{"compound": "NaLiWO4", "space_group": "I-4", "method": "PET-OMat-S (machine-learned potential)", "G_Hill [GPa]": 9.52, "E_VRH [GPa]": 25.65, "C11 [GPa]": 37.52, "C12 [GPa]": 21.09, "C13 [GPa]": 24.87, "C33 [GPa]": 34.31}
{"compound": "NbW6Al", "space_group": "R-3m", "method": "PET-OMat-S (machine-learned potential)", "G_Hill [GPa]": 92.54, "E_VRH [GPa]": 247.3, "C11 [GPa]": 396.2, "C12 [GPa]": 194.3, "C13 [GPa]": 168.1, "C33 [GPa]": 414.8}
{"compound": "Sr3Ag2Zn2Sb4", "space_group": "P-3m1", "method": "MACE-MPA-0 (machine-learned potential)", "G_Hill [GPa]": 21.38, "E_VRH [GPa]": 54.16, "C11 [GPa]": 81.66, "C12 [GPa]": 33.63, "C13 [GPa]": 22.14, "C33 [GPa]": 46.85}
{"compound": "Pb3HgSe4", "space_group": "P1", "method": "PET-OMAD-S (machine-learned potential)", "G_Hill [GPa]": 16.98, "E_VRH [GPa]": 44.18, "Hill-averaged Poisson ratio": 0.301, "longitudinal wave speed c_L in a polycrystal [km/s]": 2.651, "isotropic aggregate V_S [km/s]": 1.415, "Debye characteristic temperature from elastic data [K]": 155.2}